| compound | symmetry | system | theory | mobility of electrons at 300 K by AMSET along the second-best axis [cm²/(V s)] | share of polar phonons in the pure crystal's scattering of electrons at 300 K [%] | rate at which polar phonons scatter electrons in the pure crystal at 300 K [per ps] | mobility with 10¹⁹ electrons per cm³ at 300 K by AMSET [cm²/(V s)] | conductivity with 10¹⁹ electrons per cm³ at 300 K by AMSET [S/cm] | peak power factor with electrons at 300 K by AMSET along the best axis [μW/(cm K²)] |
|---|---|---|---|---|---|---|---|---|---|
| lead fluoride | Fm-3m | temperature: 300, carriers: electrons, doping: 19 | r²SCAN | 7 | 97 | 284.1 | 16 | 25 | 21.8 |